Calculated properties

Compound	Symmetry	System	Theory	Remark	Ionization potential [eV]
Ge4SSeTe2	-	atomically thin sheet	GGA-PBEsol	doubtful	4.22
sodium tetrahydroaluminate (NaAlH4)	I41/a	(1 0 1) surface, t_film = 13.5 Å	WC	-	5.44
Cs2F4Hg	I4/mmm	(0 0 1) surface, t_film = 21.4 Å	N12-SX	-	5.76
silver tetrathioarsenate (Ag3AsS4)	Pmn21	(1 0 0) surface, t_film = 3.9 Å	GGA-PBEsol	-	5.51
ordered RbCl0.8I0.2	C2/m	(1 1 0) surface, t_film = 13.4 Å	GGA-PBEsol	-	5.36
HgSe2Te	-	As_{Se} center in a sheet, site fraction 1/24	HSE12	-	6.06
AsO6SbU	Cm	atomically thin sheet, 2L	r2SCAN+D3(BJ)	doubtful	5.72
Pb6S5Te	P2/m	(110) surface, 3.7 Å film	HSE	-	4.63
ZnBi2F8	C2/m	(010) surface, 3.7 Å film	HSE	-	8.54
CdSTe2Zn2	P3m1	(11-20) surface, t_film = 6.4 Å	HSE	-	5.97
Co2Rb2RhS4	Fmmm	(1 1 0) surface, t_film = 9.8 Å	GGA-PBEsol	-	3.56
AsBiSe3	R3m	atomically thin sheet, 1 ML	vdW-DF-C09	-	5.74